F-terminated Si(100)-(2×1) (one F per dimer atom), etch step F2(g) → F (on a further Si) + F (on the site's neighbour Si and the site's own Sn), with the surface's Si-Sn (the named bond) parted (the first reaction of F2 near the Sn-Si back bond of (*Si)2SnF2; once the site has reacted with 1 F2; Sn in place of the reacting Si atom), periodic slab with a lateral area of 1.18 nm²
functional: HSE06-D3(BJ)//r2SCAN+rVV10
remark: not checked against measurements
E_ads of the reactant (negative if bound): -0.03 eV
product energy relative to the separated reactants: -5.50 eV

α-cristobalite SiO2(101) surface with 2.4 trimethylsiloxy groups/nm² and 2.4 OH/nm², etch step (*O)Si(CH3)3 + HBr(g) → (*O)SiBr(CH3)2 + CH4(g) (HBr replacing CH3), lateral cell area of 1.63 nm²
functional: ωB97M-V//r2SCAN+rVV10 with a CCSD(T) cluster correction
remark: not checked against measurements
reactant adsorption energy before reaction (negative means binding): -0.36 eV
net reaction energy including product desorption, relative to the separated reactants: -1.10 eV
E(adsorbed products) − E(separated reactants): -1.34 eV
reaction energy of the product desorption step: 0.24 eV